Simulation summary

Electrons in Ag2SnTeS2 in Cmc21 was studied in HSE06 with spin–orbit coupling, where its thermopower at 600 K for a doping level of 1e+18 cm⁻³ equals -341 μV K⁻¹, its thermopower at 600 K for a doping level of 1e+19 cm⁻³ equals -162 μV K⁻¹ and its thermopower at 600 K for a doping level of 1e+20 cm⁻³ equals -56 μV K⁻¹.

Y2CrO6 in I-42m was studied in r²SCAN, where its maximum Pockels coefficient r_max equals 1.98 pm/V, its maximum n³r equals 16.2 pm/V and its largest n³r divided by the dielectric constant along the field equals 1.59 pm/V.